Q: What does RPBE//rev-vdW-DF2 give for Al(N(CH3)2)Cp adsorbed on Al-terminated D023-ZrAl3(110) (remark: the same calculation in rev-vdW-DF2 missed its lab check)?
A: The formation energy relative to Al(s), CH4(g), NH3(g) and H2(g) is 7.70 eV.

Task: estimate the r²SCAN+rVV10 result for the ligand transfer F* + Al(C2H5)3 → C2H5* + AlF(C2H5)2, which hands C2H5 to a top Al atom (originally bonded to 2 O and 2 F) on fluorinated α-Al2O3(0001), with 10.2 F per nm² (1.37 nm² cell) (remark: this method missed its lab check on barriers; a higher saddle may lie on the way; a more strongly bound state lies off this path; the starting site has a lower form).
Answer: overall activation barrier including product desorption (maximum energy increase from any state to a subsequent one) 1.27 eV

Q: What does r2SCAN give for an O vacancy near the interface of HfO2 on SiO2 on Si(110) (1.9 Å into the amorphous SiO2 from interface 1, the upper (110) face of Si against SiO2, at a site bonded to 2 Si) (remark: one site in one model; a nearby site is lower; a lower state of another sort isn't counted; the defect moves or rebonds away from this site; not converged with the cell's size; the same calculation in HSE06 missed its lab check)?
A: The U_eff (q = +1) is -1.11 eV.

Q: What does rev-vdW-DF2 give for the band of the O-H stretch of hydrogen-bonded OH bonded to Si (the lower in wavenumber of 2 such; one mode per cell) at the reacting site after the step Si-O-H* + HfCl4 → Si-O-HfCl3* + HCl (earlier: SiCl4 binds at O-H and loses Cl as HCl, then H2O replaces the grafted group's Cl with OH, releasing HCl (three times)) on α-cristobalite SiO2(101) with 4.9 single silanols per nm² (1.6 nm² cell) (remark: the product may have lower forms)?
A: The avg. bond length (stretching bonds) is 0.996 angstrom.